zircon-type hafnium silicate, La on the Hf site (LaHf), charge +1, spin 1, about C1 symmetry, nucleus: O with 1 Si at 1.65 Å and 2 Hf at 2.16 to 2.29 Å, 2.26 Å from the atom with the most spin by r2SCAN on HSE06 geometries (remark: the defect's images may have set the spin's place) → ¹⁷O quadrupolar coupling constant C$_{Q}$ 3.57 MHz, spin density integrated over the atom's Voronoi cell 0.304 electrons
4H-SiC(0001), with one H on each top Si atom, etch step (*C)3Si• + CF3I(g) → (*C)3SiI + CF3(g) (the dangling bond taking I from CF3I), 0.98 nm² cell by RPBE//r2SCAN+rVV10 (remark: r2SCAN+rVV10 missed its lab check on barriers; no saddle was found; on the hexagonally stacked one of this polytype's two terraces; semilocal DFT tends to lower or remove radicals' barriers) → max(E$_{later}$ − E$_{earlier}$) over all pairs of states on the reaction pathway, desorption included 0.00 eV
solution-phase reaction HF + SiF$_{3}$(CF$_{3}$) → CHF$_{3}$ + SiF$_{4}$ (solvent: water), 1 M undissociated species in pure water, implicit solvent only by ωB97M-V/SMD//B3LYP-D4 (remark: checked against only a few measurements; the continuum hydrates HF too weakly) → ΔG at 25 °C -180.6 kJ/mol, electronic reaction energy -179.9 kJ/mol
NH/TiN(111) (1 ML, bulk-continuation N sites), N atom (in C8H24N4Ta; bonded to 2 C and Ta; accepting an H bond from N; one of 4 alike) of the adsorbed product of the step N-H* + Ta(NMe2)5 → N-Ta(NMe2)4* + HNMe2, surface concentration Γ = 1.08 nm⁻² by r2SCAN ΔSCF on r2SCAN+rVV10 geometries (remark: its lab check passed, but had no case like this; an idealized termination; the product may have lower forms; the hole is probably overscreened in this small cell) → binding energy of the N 1s photoemission line (zero at the Fermi level, calibrated using one measured line) 398.34 eV, N 1s chemical shift referenced to the substrate's own N 1s line 1.13 eV, ΔBE_final(N 1s) vs. substrate peak 1.45 eV
adsorbate-free β-Si$_{3}$N$_{4}$(0001), N atom (in C6H18N3Si; bonded to 2 C and Si) of reacted SiH(NMe2)3 (split into C6H18N3Si (on N and Si) and H (on N)), surface concentration Γ = 0.67 nm⁻² by r2SCAN ΔSCF on r2SCAN+rVV10 geometries (remark: its lab check passed, but had no case like this; the surface is metastable, as it has a lower form; other products may be lower) → N 1s BE (vs. E$_{vac}$ of the adsorbate-free surface, one-point calibration to experiment) 403.84 eV, N 1s chemical shift referenced to the substrate's own N 1s line 1.21 eV, initial-state N 1s chemical shift referenced to the substrate signal 0.77 eV, ΔBE_final(N 1s) vs. substrate peak 0.44 eV
ligand redistribution AlH(C$_{2}$H$_{5}$)$_{2}$(g) + BH$_{3}$(g) → AlH$_{2}$(C$_{2}$H$_{5}$)(g) + BH$_{2}$CH$_{2}$CH$_{3}$(g) by ωB97X-D3(BJ) → Al–C interatomic distance for the bond that reacts in the first reactant 1.96 angstrom, BO_Mayer(Al–C) of the reacting bond in reactant 1 1.03, Hirshfeld partial charge on the Al atom of the first reactant 0.54 e, separation between the B and H atoms of the second reactant's reacting bond 1.20 angstrom, Mayer's bond order for the reacting boron-hydrogen bond in the second-listed reactant 0.98, B Hirshfeld charge (reactant 2) 0.18 e
first transition structure for solution-phase (water) acid hydrolysis of the Si–N linkage of Si(NH$_{2}$)$_{3}$–NH$_{2}$, a silicon nitride cluster model, with H$_{3}$O⁺, 4 further explicit waters, etchant at 1 mol/L, associative path; at this point: Si-O forms by B3LYP-D4/C-PCM → silicon–nitrogen separation along the bond to the leaving group 1.702 angstrom, absolute value of the imaginary frequency 66 1/cm, d(Si–O) of the forming bond 2.601 angstrom, ∠(incoming group···central atom–leaving group) 82 °
molybdenum disilicide (space group I4/mmm, #139), vacancy-mediated migration of Os, Mo-substitutional, in a pair with V_Mo, rich limits at Δμ$_{i}$ = 0 or zero vacancy formation energy, whichever is reached first, without other compounds by optB86b-vdW on r2SCAN geometries (remark: the same calculation in r2SCAN missed its lab check; may not be converged with the cell's size; an upper bound; diffusion in real samples may be far faster) → activation energy of diffusion with equilibrium vacancies, Mo-rich 9.34 eV, activation energy of diffusion with equilibrium vacancies, Si-rich 7.96 eV